## VO$_{3}$H$_{2}$ (C2/c, monoclinic)
r²SCAN+U+rVV10 fit to orders, Monte Carlo results
T$_{C}$ (energy-mapping method): 6 K

## Co$_{3}$Fe (P4/mmm, tetragonal)
r2SCAN results
highest magnetic moment on any atom: 2.99 Bohr magnetons
saturation magnetization: 2.23 T
Fermi-level spin polarization magnitude: 69 %
energy advantage of parallel spin alignment over the best alternative arrangement: 150 meV per magnetic atom

## Hg$_{5}$O$_{4}$I$_{2}$ (P$\bar{1}$, triclinic)
r²SCAN+D4 results
calculated bandgap energy: 1.5 eV

## EuBa$_{2}$SbO$_{6}$ (I4/m, tetragonal)
the free ion's multiplets results
300 K effective moment of the f-block ion in the free-ion limit: 3.1 Bohr magnetons

## ordered MoTe$_{1.5}$S$_{0.5}$ (Cm, monoclinic), non-spin-polarized
r²SCAN+D4 results
E$_{form}$: -0.4 eV/atom

## Ag$_{5}$Pd$_{2}$Nd (I4/mmm, tetragonal)
PBEsol results
E$_{form}$: -0.3 eV/atom

## brezinaite (Cr$_{3}$S$_{4}$) (C2/m, monoclinic)
r²SCAN+rVV10 results
net magnetic moment μ: 0.6 μB/atom

## Al$_{2}$GaScO$_{6}$ (R3, rhombohedral)
HSE06 results
calculated direct gap E$_{g}$^dir: 6.57 eV